Calculated properties

trigonal Hg3Zn5S6Te2 (space group P3m1) (+1% uniaxial strain along [0001]) was studied in Stillinger-Weber (force field), where its energy difference ΔE with respect to the unstrained lattice equals 0.656 meV per atom and its σ (uniaxial, tension positive) equals 0.869 GPa.